| formula | space group | case | functional | remark | result |
|---|---|---|---|---|---|
| BCl₂* → BCl* + Cl* on Rh(211) | - | - | optB88-vdW//rev-vdW-DF2 | not checked against measurements | reaction energy at infinite separation of the adsorbed species -1.19 eV |
| missing O atom with Cl added, near the boundary of amorphous SiO₂ on amorphous InGaZnO₄ (model 2) | - | a-SiO₂ side of interface 1, d = 1.7 Å | HISS | one site in one model; not checked against measurements | binding energy of Cl relative to a free Cl atom (positive if bound), charge state 0 before and after binding 3.04 eV |
| amorphous In-Ga-Zn oxide (In:Ga:Zn = 1:3:2) | - | O atom (bonded to 1 In, 1 Ga and 2 Zn at 1.88 to 2.18 Å), defect-free, quenched sample 5 | DFT-r2SCAN | such values missed their lab check; a learned potential made the glass | C_Q(¹⁷O) 2.44 MHz; electric-field-gradient (EFG) asymmetry η 0.80 |
| an isolated pair of neutral Li and Pd atoms | - | lowest electronic state found, head-on collision, by centre-of-mass energy | scalar-relativistic PBE0 | not checked against measurements | minimum internuclear distance at a collision energy of 1 eV 1.524 angstrom; minimum internuclear distance at a collision energy of 3 eV 1.384 angstrom; minimum internuclear distance at a collision energy of 10 eV 1.165 angstrom; minimum internuclear distance at a collision energy of 30 eV 0.946 angstrom; minimum internuclear distance at a collision energy of 100 eV 0.704 angstrom; minimum internuclear distance at a collision energy of 300 eV 0.500 angstrom |
| amorphous InGaZnO₄ | - | Zn atom (bonded to 4 O at 1.93 to 2.01 Å), no defects, quench #2 | DFT-r2SCAN | such values missed their lab check; a learned potential made the glass | ⁶⁷Zn quadrupolar coupling constant C_Q 22.0 MHz; electric-field-gradient (EFG) asymmetry η 0.23 |
| In3AlAs4 | P-43m | Ga on Al's site, an ordered alloy | DFT-HSE06 | - | only stable charge state 0.00 e |
| SrTiO₃ perovskite (2 Y_Sr + 1 Sr vacancy per 8 f.u.) | - | lowest arrangement found, stress-free, space group Pmm2, pseudocubic axes a ≤ b ≤ c | DFT-PBEsol | not checked against measurements; omits the quantum motion that keeps real SrTiO3 non-polar; includes local shifts around the defects | mean polar off-centring of titanium along the a axis 0.000 angstrom; polar displacement parallel to b averaged over titanium sites 0.000 angstrom; avg. Ti polar shift ∥ c 0.208 angstrom |
| atomic Br overlayer on the Hf-N co-terminated (100) face of HfN | - | A = 1.03 nm² | rev-vdW-DF2 | not checked against measurements; a forced packing, past saturation; the program warned about an electronic state | integral formation energy per adsorbate at 9.7 nm⁻², referred to gaseous Br₂ -2.15 eV |
| methylated amorphous SiO2 (a model of SiOCH), with 2.8 Si-CH3 and 1.4 OH per nm², carrying the product of Ru(chd)(CO)3 → Ru(chd)(CO)2* + CO | - | reaction Ru(chd)(CO)2* + H2 → Ru(chd)(CO)2(H2) (which leaves the surface), in-plane cell area 1.45 nm², pressure of the gas 10 Pa | transition-state theory on HSE06-D3(BJ)//r²SCAN+rVV10 | not checked against measurements; one patch of a glass that a learned potential made; the slab may have a lower form | log10(r_net / s⁻¹) per site at 150 °C, competing reactions neglected 1.2; log10(r_net / s⁻¹) per site at 250 °C, competing reactions neglected 1.8; log10(r_net / s⁻¹) per site at 350 °C, competing reactions neglected 2.3; log10(r_net / s⁻¹) per site at 450 °C, competing reactions neglected 2.7 |
| indium-doped TiO₂ anatase (2 In in place of titanium and 1 vacant oxygen site in 8 formula units) | - | fully optimized lattice, most stable atomic arrangement found | r²SCAN+rVV10 | this method missed its lab check; the anatase cell is probably only metastable; the anatase cell is partly reconstructed; these methods wrongly put other TiO2 phases below rutile | E − E_rutile -5.0 meV per formula unit |
| gaseous [ZnMe(OtBu)]2 | - | - | PBE0-D3(BJ) | - | permanent electric dipole moment 0.00 D; highest occupied molecular orbital eigenvalue, ε_HOMO -7.01 eV; theoretical HOMO/LUMO gap, ΔEH-L 6.57 eV; zero-point energy (ZPE) 847.8 kJ/mol; S°_298 654 J/(mol K); harmonic wavenumber of the most intense infrared absorption 980 cm⁻¹ |
| amorphous mixed oxide of indium, gallium and zinc in the atomic proportions 4:1:1 | - | O atom (neighbours In at 2.10 Å (which has 5 O), In at 2.19 Å (6 O), In at 2.27 Å (6 O), In at 2.33 Å (6 O)), quenched structure 2, no defects, broadening of 1 eV, energy axis shifted so the ZnO peak matches experiment | r²SCAN with a full core hole | not checked against measurements; a learned potential made the glass | absolute height of the 1st of 2 peaks in the oxygen K-edge absorption spectrum 1.14 Mb; σ_abs at O K-edge peak 2 of 2 0.72 Mb |
| polar Pca2₁ phase of ZrO₂ with 12.5 cat.% Al and F on 6.25% of anion sites | - | zero stress, one Zr₂₈Al₄O₆₀F₄ special quasirandom structure (SQS) | r²SCAN+rVV10 | the polar phase is strongly distorted; a more distorted form of the stress-free polar phase is lower | average effective coordination number of F 1.9; average first-shell bond length of F 2.048 angstrom |
| nitrogen vacancy (V_N) in the vicinity of the Si₄O₅N₂/Si(001) interface | - | 3.7 Å into a-Si₄O₅N₂ from interface 2, 3 Si neighbors, EF = E_VBM(Si), N₂ molecule reference | HISS | one site in one model; the defect moves or rebonds away from this site; not checked against measurements | ΔEf, charge state +1 3.36 eV |
| β-Si3N4 | P63/m | Zr migration by the interstitial mechanism, path: the lowest for long-range travel along one line, charge +2 | DFT-PBEsol | the supercell may bias an open shell's anisotropy; not checked against measurements | lowest principal component of the activation elastic dipole tensor, transition state minus the orientation average of the ground state (positive if the crystal expands) -4.7 eV; middle principal value of the elastic dipole difference between the transition state and the orientational average of the ground state, positive for expansion -3.3 eV; max. principal value of the migration dipole tensor, transition state minus orientational average of the ground state (> 0 for expansion) 5.0 eV |
| gas-phase dissociative electron attachment e⁻ + CH2=CMeCOOMe → CH3OCO + CH3CCH2⁻ | - | parent molecule: methyl methacrylate | B2GP-PLYP-D3(BJ)//ωB97X-D3(BJ) | not checked against measurements | thermochemical threshold at 0 K 3.73 eV |
| the reaction MoO2Cl2* + H* → MoO2Cl* + HCl* on Si-terminated Mo3Si(110) | - | - | rev-vdW-DF2 | this method puts whole depositions too far uphill | reaction energy at infinite separation of the adsorbed species 0.74 eV |
| amorphous GaZnO_x (Ga/Zn = 2/1) | - | metal atom (of those within 4 Å) whose 1s level changes most at an O vacancy (charge +2) | r²SCAN ΔSCF | not checked against measurements; a learned potential made the glass; without the cell's charged background, about 0.2 eV higher per unit of positive charge; some sites include a lasting rearrangement of the glass | Zn 2p ⟨ΔEb⟩ over 4 Zn sites (zero at the mean Zn binding energy of the film without defects) 0.22 eV; Zn 2p BE shift vs. the defect-free film's Zn mean (lowest of 4 Zn sites) -0.42 eV; XPS binding-energy shift of Zn 2p from the zinc average in the defect-free film (highest value among 4 sites where the probed atom is Zn) 0.59 eV |
| an isolated pair of neutral Li and Mn atoms | - | lowest electronic state found, the interaction energy over the bare nuclei's repulsion | scalar-relativistic r²SCAN | not checked against measurements | interatomic screening function at 2.2 Å separation -0.000158; interatomic screening function at 2.4 Å separation -0.000488 |
| EtOH adsorbed on hydroxylated anatase TiO2(001), with 4.7 terminal OH per nm² | - | associative (non-dissociative) adsorption at 0.78 nm⁻² | RPA@PBEsol//r²SCAN+rVV10 | not checked against measurements; the real surface's reconstruction is left out | adsorption energy, defined as E(adsorbate/surface) − E(surface) − E(free adsorbate) -0.74 eV |
| beta-SiC | - | ruthenium-for-silicon substitution (RuSi), 1 × 10²⁰ neutral defects per cubic centimeter | r²SCAN + T-matrix and Boltzmann transport | this method missed its lab check | average rate of phonon scattering by defects at 2 THz from bond-stiffness changes alone 0.033 ns⁻¹; average rate of phonon scattering by defects at 3 THz from bond-stiffness changes alone 0.19 ns⁻¹; average rate of phonon scattering by defects at 4 THz from bond-stiffness changes alone 0.76 ns⁻¹; average rate of phonon scattering by defects at 6 THz from bond-stiffness changes alone 12 ns⁻¹; average rate of phonon scattering by defects at 8 THz from bond-stiffness changes alone 130 ns⁻¹; average rate of phonon scattering by defects at 12 THz from bond-stiffness changes alone 51 ns⁻¹ |
| loss of one Cl atom from adsorbed SiCl₂N(CH₃)₂ to the surface, forming SiClN(CH₃)₂* and Cl*, on Si-terminated NiSi₂(111) | - | - | rev-vdW-DF2 | not checked against measurements | reaction energy at infinite separation of the adsorbed species -0.34 eV |
| P at the Σ5 symmetric tilt grain boundary with [001] tilt axis and (210) GB plane in bcc Mo | - | solute coverage of one atom per 0.89 nm² | RPBE | the same calculation in r2SCAN missed its lab check | solute binding energy at the most stable site relative to a substitutional site in bulk Mo, negative if bound -2.33 eV |
| cubic diamond (C) | - | aluminum at a substitutional site (AlC) | DD-RSH-CAM | this method missed its lab check | maximum stable charge state 1 e; lowest stable charge state -1 e |
| N₂O adsorbed on Si₀.₅Ge₀.₅(100) with OH on the Si and H on the Ge of each dimer, on alternate sides of the row | - | associative (non-dissociative) adsorption at 0.82 nm⁻² | ωB97M-V//r²SCAN+rVV10 | not checked against measurements; one random arrangement of the alloy; at best metastable, as a reacted form is lower in r2SCAN+rVV10 | adsorption energy, defined as E(adsorbate/surface) − E(surface) − E(free adsorbate) -0.32 eV |
| SiH₃SiHSiH₃(ads) on Si-terminated TiSi₂(111), C54 phase | - | - | rev-vdW-DF2 | - | Bader charge on the adsorbate (net) -0.23 e; ΔΦ (after minus before adsorption) at one adsorbate per 1.36 nm² 0.12 eV; highest harmonic wavenumber of the adsorbate 2133 cm⁻¹ |
| gas-phase dissociation PMe2(iPr) → PMe(iPr) + CH3 | - | - | PBE0-D3(BJ)//ωB97X-D3(BJ) | not checked against measurements | 0 K bond dissociation energy 3.05 eV |
| α-AlF₃, (112̄0) surface | - | reaction Al* + 3 F* + Hhfac(g) → Al vacancy + AlF2(hfac)(g) + HF(g) at a top Al atom (originally bonded to 5 F), cell area 1.39 nm² | HSE06-D3(BJ)//r²SCAN+rVV10 | r2SCAN+rVV10 missed its lab check on which materials etch | overall energy of reaction per atom etched 2.97 eV |
| transition state of hydrogen in-diffusion at the Co–Si-terminated CoSi(100) surface | - | 10.3 hydrogen adatoms per square nanometer (8 per cell), all left on the surface but the most weakly bound, which is between its best surface site and its best buried site no deeper than 2.15 Å | rev-vdW-DF2 | rough, as the saddle is mainly a motion of other atoms | frozen-host vibration frequency of the hydrogen atom for the softer of its two modes transverse to the path 1065 cm⁻¹; frequency ν of the stiffer of the two H vibrations perpendicular to the diffusion path, host held fixed 1181 cm⁻¹ |
| amorphous In-Ga oxide (In:Ga = 3:1) | - | O atom (bonded to 3 In; 3.26 Å from the defect) at an O vacancy holding one H (charge +1; as H on metal; the missing O was bonded to 1 In and 2 Ga; nearest metals Ga at 2.1 Å, In at 2.3 Å, Ga at 2.7 Å, Ga at 3.3 Å and In at 3.5 Å) | HSE06 on r²SCAN geometries | such values missed their lab check; a learned potential made the glass | C_Q(¹⁷O) 6.10 MHz |
| (110) facet of CoSi₂, Co/Si-terminated, with adsorbed CHC | - | A = 1.21 nm² | optB88-vdW//rev-vdW-DF2 | not checked against measurements | adlayer formation energy per adsorbate at 0.8/nm², with gaseous CH₄ and H₂ as reference states 3.13 eV; adlayer formation energy per adsorbate at 3.3/nm², with gaseous CH₄ and H₂ as reference states 3.22 eV; adlayer formation energy per adsorbate at 4.9/nm², with gaseous CH₄ and H₂ as reference states 3.30 eV; adlayer formation energy per adsorbate at 6.6/nm², with gaseous CH₄ and H₂ as reference states 3.41 eV |
| Si(100)(2×1) with two H atoms per dimer (one on each Si) | - | etch step (*Si)2(*SiH)SiF + HF(g) + H2O(g) → (*Si)2SiF2 + *SiH2 + H2O(g) (HF breaking the Si-Si dimer bond, with H2O as the proton's relay; doped with P; P in place of a subsurface Si, two bonds from the site), in-plane cell area of 1.18 nm² | HSE06-D3(BJ)//r²SCAN+rVV10 | a state is metallic, and so sensitive to the k-mesh; its electronic state is in doubt; its k-points omit Γ, so the gap may be too wide | theoretical initial thin-slab band gap including surface states 0.00 eV |